Calculated properties

We ran MACE-MPA-0 (machine-learned potential) on rhombohedral Ta5Zr3C8 (R-3m, no. 166) (uniaxially strained by -0.8% along [0001]) and found that its atomic volume is 11.7 Å3/atom. When trigonal ScGe2SbTe5 (P3m1, no. 156) is calculated with rVV10, the lattice constant a is 4.284 Å, the c is 17.28 Å, the ρ is 5.744 g/cm³, the mean nearest-neighbor separation is 2.963 Å, the shortest bond length from Te to its first coordination sphere is 2.924 Å and the maximum first-shell Te–neighbour separation r_max is 3.181 Å.